DFT results

With r2SCAN, we obtain for the La-Cu-Ga compound LaCuGa₆ (P4/mmm, tetragonal) (remark: metallic, and in good metals electrons carry most of the heat) an electronic part of the thermal conductivity at 300 K derived from the electrical resistivity via the W–F law of 40 W/m·K, a bulk-to-shear modulus ratio of 1.82, a speed of sound (longitudinal) of 4.56 km s⁻¹, a transverse elastic wave velocity vt of 2.57 km s⁻¹, a mean sound speed of 2.86 km s⁻¹, a θD of 322 K and a κ_min of 0.77 W/m·K. With r2SCAN, we obtain for the La-Cu-Ga-Al compound La₂CuGaAl₆ (P4mm, tetragonal) a σ_abs/V for a small spherical nanoparticle in water at λ = 400–700 nm of 12 μm²/μm³ and a σ_abs/V for a small spherical nanoparticle in water at λ = 700–1350 nm of 4.0 μm²/μm³. Calculations on francium americium oxide (Fr₂Am₃O₆) (C2/m, monoclinic) with r2SCAN yield an absolute value of the spin moment μS at the Am site (SOC included) of 5.00 Bohr magnetons and a net spin moment μS from a spin-orbit calculation of 16.49 μB per formula unit. Calculations on bismuth tin iridium oxide (BiSnIrO₆) (P3̄1c, trigonal) with HSE06 yield a calculated band gap of 0.41 eV. Calculations on antiperovskite Ti₃TlC with r2SCAN yield a position of the reflectivity dip of 740 nm and a dip reflectance of 42 %. Calculations on the Nb-Co-Rh compound Nb₂Co₃Rh₃ (Pmmm, orthorhombic) with r2SCAN yield a resistivity–mean free path product along the worst axis of 19.0 ×10⁻¹⁶ Ω m² and a current spin polarization of -30 %. Calculations on Mn6Ga2CN (Fm-3m) with r2SCAN yield a cell volume per atom of 12.4 Å³/atom. Calculations on Ta2V3Ge (R-3m) with r2SCAN yield a formation energy from the elements of -0.27 eV/atom. With r2SCAN, we obtain for europium aluminum germanide (EuAl₂Ge₂) (P3̄m1, trigonal) a mean Bader charge on europium atoms of 1.32 e, a mean Bader charge on aluminum atoms of 1.74 e and a mean Bader charge on germanium atoms of -2.40 e. With r2SCAN, we obtain for HfH2Te (R3m) an electron DOS mass mde of 1.2 m_e, a 300 K effective density of conduction-band states NC of 3.1e+19 cm^-3, a ΔE to next CB of 1.04 eV, an effective mass (holes) of 0.28 m_e, a density-of-states mass md* for holes of 1.3 m_e and an effective density of states for holes at T = 300 K of 3.8e+19 cm^-3. With r2SCAN, we obtain for Ti8PtSn2 (C2/m) an average volume of titanium atoms by Bader partitioning of 14.1 Å^3, an average volume of platinum atoms by Bader partitioning of 26.7 Å^3 and an average volume of tin atoms by Bader partitioning of 27.2 Å^3. With HSE06, we obtain for ordered Na₁.₅Li₁.₅MnCO₇P (P1, triclinic) a calculated band gap of 5.16 eV.